| Formula | Case | Functional | Remark | log10 of the uptake rate ratio of W(110) to GaN at 150 °C | log10 of the uptake rate ratio of W(110) to GaN at 250 °C | log10 of the uptake rate ratio of W(110) to GaN at 350 °C |
|---|---|---|---|---|---|---|
| bare W(110) vs. GaN(0001) with every outermost Ga atom capped, OH:H2O = 3:1 | initial uptake of tetrakis(dimethylamido)hafnium with no inhibitor, precursor pressure at the surface 10 Pa | transition-state theory on optB88-vdW//r²SCAN+rVV10 (no better than guessing on published processes) | r2SCAN+rVV10 missed its lab check on sticking probabilities; first steps on ideal surfaces, not a film's selectivity; the slab has a lower form; this approach missed its lab check on selectivity; uptake on GaN may be too low; uptake on W(110) may be too high | 0.5 | 2.2 | 3.5 |